{"compound": "isolated Sn adatom at a close-packed step edge of Au(100)", "method": "RPBE", "remark": "the same calculation in r2SCAN+rVV10 missed its lab check on metal adatoms", "adsorption energy at the base of the step, with respect to an isolated atom (negative means binding) [eV]": -3.474}
{"compound": "single Nb adatom at a square-microfacet (A-type) step on the Re(0001) surface", "method": "RPBE", "remark": "the same calculation in r2SCAN+rVV10 missed its lab check on metal adatoms", "adsorption energy at the base of the step, with respect to an isolated atom (negative means binding) [eV]": -6.938}
{"compound": "isolated Ru adatom at a close-packed step edge of Ag(100)", "method": "r2SCAN+rVV10", "remark": "this method missed its lab check on metal adatoms; the adatom is metastable, as it's lower once it enters or rearranges the surface", "adsorption energy at the base of the step, with respect to an isolated atom (negative means binding) [eV]": -3.495}
{"compound": "adsorbed Sb monomer at a type-B step (triangular microfacet) on Rh(111)", "method": "RPBE", "remark": "not checked against measurements", "adsorption energy at the base of the step, with respect to an isolated atom (negative means binding) [eV]": -4.565}